Simulation summary

According to RPBE-D3//r2SCAN+rVV10, atomic H adsorbed on chlorinated α-Al2O3(0001), with 5.1 terminal Cl and 5.1 bridging OH per nm² (adsorbate loading of 0.73 per nm²) (remark: not checked against measurements) has an adsorbate binding energy E_b (more negative = stronger binding) of -0.14 eV and an energy of adsorption from half an isolated H2 molecule of 2.15 eV.
According to PBEsol on HSE06 geometries, the Ge_Si–V_O complex in alpha-quartz silica (space group P3_221) (charge -1, spin 1/2, about C1 symmetry, nucleus: O with 2 Si at 1.60 to 1.66 Å, 3.45 Å from the atom with the most spin) (remark: a lower, rearranged state exists) has an isotropic ¹⁷O hyperfine constant A_iso of -37.4 MHz, an axial component of the ¹⁷O hyperfine tensor, (A∥ − A_iso)/2 of -2.00 MHz, a ¹⁷O quadrupolar coupling constant C_Q of -5.36 MHz and a spin density integrated over the atom's Voronoi cell of 0.015 electrons.
According to DFT-r2SCAN, α-ThSi2-type lanthanum disilicide (remark: not checked against measurements) has a G/A (ballistic) across (001) of 0.498 ×10¹⁵ S/m², a G/A (ballistic) across (100) of 0.532 ×10¹⁵ S/m², a G/A (ballistic) across (110) of 0.538 ×10¹⁵ S/m², a G/A (ballistic) across (101) of 0.522 ×10¹⁵ S/m², a G/A (ballistic) across (111) of 0.537 ×10¹⁵ S/m² and an orientation-averaged ballistic conductance per unit area of 0.523 ×10¹⁵ S/m².
At the DFT-HSE06 level, interstitial C near the interface of SiO2 with the polar 4H-SiC faces, (0001) and (000-1) (0.7 Å into the 4H-SiC from interface 2, the C face, (000-1), of 4H-SiC against SiO2, bonded to 1 C + 3 Si at charge +2, bonded to 1 C + 1 H + 2 Si at charge -2) (remark: one site in one model; the defect moves or rebonds away from this site; its depth differs with its charge) shows a total spin magnetic moment (q = -1) of 1 μ_B, a nearest-neighbor distance of the C atom, to H, charge state -1 of 1.076 Å, an intrinsic atomic orbital (IAO) partial charge of C in charge state -1 of -0.52 e and a largest Hirshfeld atomic magnetic moment, on C, in charge state -1 of 0.52 μ_B.
At the PBEsol + harmonic transition-state theory on rescaled r2SCAN geometries and vibrations level, oxygen hopping between interstitial positions in tungsten (space group Im-3m) (exposed to O2 at 1 bar, extrapolated from infinite dilution, ignoring compound formation) (remark: the same calculation in r2SCAN missed its lab check on diffusivities) shows a log₁₀ of the permeability Φ (atoms m⁻¹ s⁻¹) at 100 °C of 6.2, a log₁₀ of the permeability Φ (atoms m⁻¹ s⁻¹) at 400 °C of 11.3 and a log₁₀ of the permeability Φ (atoms m⁻¹ s⁻¹) at 800 °C of 13.8.
At the r2SCAN+rVV10 level, wurtzite GaN doped with 33.3% Gd on the cation sites (0 GPa, Ga32Gd16N48 quasirandom supercell, single configuration) shows a Bader charge of Ga (average) of 1.61 e, a Bader charge of Gd (average) of 1.88 e and a Bader charge of N (average) of -1.70 e.
According to ωB97M-V/SMD//B3LYP-D4 with no outer waters, aqueous [WO2(C2O4)(OH)2]²⁻ (distorted octahedral, singlet, ligand bound by 2 carboxyl O; ligand, in any protonation state: oxalate) has an IAO charge on W of 2.05 e, an intrinsic atomic orbital charge on the oxalate ligand of -1.55 e, an average IAO charge per hydroxide ligand of -0.48 e, an average oxo ligand charge (IAO) of -0.77 e and a charge of the most positive hydrogen atom in the intrinsic atomic orbital basis of 0.397 e.
According to r2SCAN+rVV10//rev-vdW-DF2, Al(acac) adsorbed on Cu(111) (acac: acetylacetonate) (remark: the same calculation in rev-vdW-DF2 missed its lab check) has an E_f (vs. Al(s), CH4(g), H2O(g), H2(g)) of 3.42 eV.
At the DLPNO-CCSD(T)/CBS//B3LYP-D4 plus ωB97M-V/SMD solvation level, Ge–Si hydrolysis (cluster: GeH2(OH)-SiH3, model for: SiGe, reagent and solvent: water) (3 additional explicit water molecules, pure water, direct pathway without an adduct) (remark: this method missed its lab check; ωB97M-V's barriers for Ge and SiGe are far above those from measured etch rates) shows a largest free energy barrier at 25 °C measured from the reactants or any preceding minimum of 182.3 kJ/mol and a log10 of the per-bond transition state theory rate in s⁻¹ at 25 °C in pure H2O of -19.1.
According to DFT-r2SCAN, the P21/c monoclinic phase of ZrO2 with Al dopants on 6.25% of cation sites and Ta co-dopants on 6.25% (-2% biaxial strain relative to the polar phase's (001) plane, lowest-energy orientation for this phase, one Zr28Al2Ta2O64 SQS cell) (remark: not checked against measurements) has a calculated E_gap (counting any defect levels) of 4.00 eV.
At the optB88-vdW//rev-vdW-DF2 level, P2(ads) on NiSi(111) with Ni/Si termination (remark: the same calculation in rev-vdW-DF2 missed its lab check) shows a reaction energy of formation from gaseous PH3 and gaseous H2 of -1.69 eV.
At the a collision-limit estimate on r2SCAN-D4//PBE0-D3(BJ) level, the gas-phase reaction WCl5(NHMe) → WCl5 + NHMe (remark: not checked against measurements; spin-orbit coupling is treated only roughly) shows a log10(k∞,max/s⁻¹) at 200 °C of -5.9, a log10(k∞,max/s⁻¹) at 300 °C of -1.7 and a log10(k∞,max/s⁻¹) at 400 °C of 1.3.
According to r2SCAN+rVV10, a surface Ge atom (bonded to 3 Ge, and to Mo of the adsorbate; 0.5 Å below the adsorbate-free surface's top heavy atom) beside intact adsorbed MoO2Cl2 on pristine p(2×2)-reconstructed Ge(100) with buckled dimers (coverage = 0.78/nm2) has a shortest Ge-Ge bond distance of 2.44 Å, a largest bond length d(Ge–Ge) of 2.48 Å and a Ge–Mo(ads) bond length of 2.75 Å.
At the rev-vdW-DF2 level, EtCpH adsorbed on Co/Si-terminated CoSi2(110) (EtCpH: 1-ethylcyclopentadiene) shows a shortest C–Si bond length between adsorbate and surface of 1.95 Å and a longest C-C bond length in the adsorbate of 1.58 Å.
At the harmonic transition-state theory on optB88-vdW//rev-vdW-DF2 level, the reaction Si3H8* → SiH3SiH2* + SiH3* on Si-terminated PtSi(011) (axes b < a < c) (remark: the same calculation in rev-vdW-DF2 missed its lab check on barriers) shows a log10 of the forward rate constant in s⁻¹ at 200 °C of 5.5, a log10 of the forward rate constant in s⁻¹ at 300 °C of 6.7, a log10 of the forward rate constant in s⁻¹ at 400 °C of 7.5, a log10 of the site-normalized backward rate constant in s⁻¹ at unit coverages, 300 °C of -6.2 and a reactive sticking coefficient at 300 °C (log10) of -4.9.
According to PBEsol on r2SCAN geometries, Li on Hf's site in HfN (space group Fm-3m) (remark: not checked against measurements) has a Li impurity formation energy, referenced to bulk Li and bulk Hf of 0.71 eV.
According to B2GP-PLYP-D3(BJ)//ωB97X-D3(BJ), gas-phase dissociative attachment (e + Al(OH)3 → OH + Al(OH)2⁻) (remark: not checked against measurements) has a thermodynamic energy threshold E_thr at 0 K of 4.16 eV.
At the CCSD(T)//ωB97X-D3(BJ) level, the gas-phase DI channel e⁻ + HfCl4(NH3) → 2e⁻ + HfCl3(NH3)⁺ + Cl (remark: not checked against measurements) shows a thermodynamic energy threshold E_thr at 0 K of 11.04 eV.
At the DFT-r2SCAN level, interstitial hydrogen in amorphous gallium zinc oxide (Ga:Zn = 1:5) (charge -1, H coordinated by 2 Zn (1.62 Å, 1.73 Å), nearest-neighbour O of H at 2.53 Å) (remark: a learned potential made the glass; this method's wavenumbers just missed their lab check) shows a wavenumber of the stiffest harmonic H mode of 1546 1/cm and a Bader charge of the hydrogen atom of -0.39 e.
At the r2SCAN ΔSCF on r2SCAN+rVV10 geometries level, a surface Rh atom (bonded to 9 Rh, and to 2 C of the adsorbate; 0.2 Å above the adsorbate-free surface's top heavy atom; one of 2 alike) beside intact adsorbed thiophene on bare Rh(111) (coverage 1.01 per nm²) (remark: its lab check passed, but had no case like this; at best metastable, as a reacted form is lower) shows a Rh 3d5/2 binding energy (referenced to the Fermi level, calibrated to one measured line) of 307.28 eV, a ΔE_B(Rh 3d5/2) relative to the substrate line of 0.06 eV, an initial-state Rh 3d5/2 chemical shift referenced to the substrate signal of -0.22 eV and a final-state component of the Rh 3d5/2 CLS (referenced to the substrate line) of 0.28 eV.
According to optB88-vdW//r2SCAN+rVV10, HfCl4 adsorbed on a full inhibitor layer of butanal (bound by butanal → C4H7O* + ½ H2; 5.6 per nm²), less one molecule per cell, on clean (100) surface of TiN (1.78 nm² of surface per supercell) (remark: not checked against measurements; it binds more strongly between the inhibitors) has an energy of molecular adsorption, with negative values meaning bound of -0.50 eV.
At the DFT-r2SCAN level, a-In-Ga-Zn-O (In:Ga:Zn = 2:1:2) containing an H_i defect (charge state -1, hydroxyl group, O–Zn bonds 2.13 and 2.21 Å, O–In bond 2.21 Å, nearest H···O contact 2.69 Å) (remark: a learned potential made the glass; this method's wavenumbers just missed their lab check) shows a harmonic O-H stretching frequency of 3765 1/cm, an O–H bond distance of 0.965 Å and a Bader charge of the hydrogen atom of 0.56 e.
According to ωB97M(2)//PBE0-D3(BJ), the gas-phase reaction Ag(NEtMe) → AgH + MeN=CHMe (remark: not checked against measurements) has a H_TS − H_reactants at 298 K, single step of 144.8 kJ/mol.
At the DFT-PBEsol level, hexagonal rhenium diboride (after r2SCAN structural relaxation) shows a mean Fermi velocity v_F of 8.23 ×10⁵ m/s.
At the rev-vdW-DF2 level, an adlayer of atomic Si on Pt(111) (1.29 nm² cell) shows an average formation energy per adsorbate at a coverage of 0.8 nm⁻², relative to gas-phase SiH4 and H2 of -1.85 eV, an average formation energy per adsorbate at a coverage of 2.3 nm⁻², relative to gas-phase SiH4 and H2 of -1.80 eV, an average formation energy per adsorbate at a coverage of 4.7 nm⁻², relative to gas-phase SiH4 and H2 of -1.71 eV, an average formation energy per adsorbate at a coverage of 5.4 nm⁻², relative to gas-phase SiH4 and H2 of -1.62 eV, an average formation energy per adsorbate at a coverage of 9.3 nm⁻², relative to gas-phase SiH4 and H2 of -1.21 eV and an average formation energy per adsorbate at a coverage of 15.5 nm⁻², relative to gas-phase SiH4 and H2 of -0.82 eV.
According to scalar-relativistic r2SCAN, an isolated pair of neutral Ne and Au atoms (lowest electronic state found, classical scattering by the repulsive part of the potential, Au striking Ne at rest, by laboratory energy) (remark: not checked against measurements) has a nuclear contribution to the stopping cross section at 1076 eV of 643 eV Å², a nuclear contribution to the stopping cross section at 3228 eV of 1170 eV Å², a nuclear contribution to the stopping cross section at 10761 eV of 2010 eV Å² and a nuclear contribution to the stopping cross section at 32282 eV of 2990 eV Å².
According to DFT-r2SCAN, an O atom (bonded to 2 In and 1 Zn; 3.13 Å from the defect) at interstitial H (charge -1; as H on metal; nearest metals Zn at 1.8 Å, In at 1.9 Å, Zn at 2.5 Å, Ga at 2.8 Å and In at 3.1 Å) in low-density a-InGaZnO4 (ρ = 5.53 g/cm³) (remark: such values missed their lab check; a learned potential made the glass; usually not the lowest form at this charge) has a ¹⁷O C_Q of 4.82 MHz and an asymmetry parameter of the nuclear quadrupole interaction of 0.56.
According to scalar-relativistic PBE0, an isolated system of one neutral boron atom and one neutral krypton atom (lowest electronic state found, classical scattering, repulsive part of the potential, vs. center-of-mass energy) (remark: not checked against measurements) has a cross section for momentum transfer at an energy of 100 eV of 2.52 Å², a cross section for momentum transfer at an energy of 300 eV of 1.31 Å², a cross section for momentum transfer at an energy of 1000 eV of 0.569 Å² and a cross section for momentum transfer at an energy of 3000 eV of 0.229 Å².
At the DD-PBE0 level, an H2O impurity (one molecule, intact or as two OH) in amorphous 5:1:3 In-Ga-Zn oxide (at a site beside a void where it rests at charge 0 as two hydroxyls, with O bonded to In at 2.11 Å, Zn at 2.12 Å, In at 2.28 Å, and O bonded to Zn at 2.13 Å, In at 2.28 Å, Zn at 2.37 Å, Zn at 2.50 Å) (remark: a learned potential made the glass; not checked against measurements, and a related check on crystals missed; one site in one model) shows an energy change on splitting the molecule into two hydroxyl groups of -0.94 eV.
According to transition-state theory on rev-vdW-DF2//r2SCAN+rVV10, the reaction F* + H* → HF(g) (recombinative desorption) at the two atoms of one dimer (Ge-F and Ge-H) on otherwise H-covered Si(001) with a (2×1) reconstruction (slab model with a 2.36 nm² lateral cell) (remark: r2SCAN+rVV10 missed its lab check on barriers) has a decadic logarithm of the kinetic constant for passing over the barrier, k in s⁻¹, at 400 °C of 1.5, a decadic logarithm of the kinetic constant for passing over the barrier, k in s⁻¹, at 600 °C of 4.2, a decadic logarithm of the kinetic constant for passing over the barrier, k in s⁻¹, at 800 °C of 5.9 and a decadic logarithm of the kinetic constant for passing over the barrier, k in s⁻¹, at 1000 °C of 7.1.
According to LDA + Kubo-Greenwood on PBEsol geometries, randomly placed N vacancies in ZrN (space group Fm-3m) (5.8 per 100 lattice sites, or 12% of the N sites, atoms at rest, averaged over directions) (remark: not checked against measurements) has a residual electrical resistivity of 67.8 μΩ cm and a residual resistivity per unit defect concentration of 12 μΩ cm per % of sites.
According to r2SCAN+rVV10, the reaction H2 → H* + H* (with one H going to the surface's O) on Ru(0001)-(2×2)-O (0.25 ML, hcp sites) (1.01 nm² of surface per supercell) has a net Bader charge of the reacting Ru atom at the TS of 0.06 e and a net Bader charge of the reacting O atom at the TS of -1.01 e.